| Formula | System | Method | Remark | Transition level above valence band of orthorhombic HfO2 (+2/+1) [eV] |
|---|---|---|---|---|
| interstitial oxygen close to the interface of o-HfO2(100) with amorphous SiO2 | depth of 1.2 Å in amorphous SiO2 from interface 1, 2 O neighbor(s) in charge state +2, 1 Hf and 1 Si neighbor(s) in charge state -2 | r2SCAN meta-GGA | one site in one model; one charge is only metastable; includes a wider rearrangement of the stack; the defect moves or rebonds away from this site; its depth differs with its charge; the same calculation in HSE06 missed its lab check | -0.23 |